Computed values

TiRh2 in Cmmm, elements: metals
functional: r²SCAN
energy of the cheapest swap of two unlike atoms: 0.96 eV

antiperovskite Ti3InC
functional: r²SCAN
volume: 15.2 Å³/atom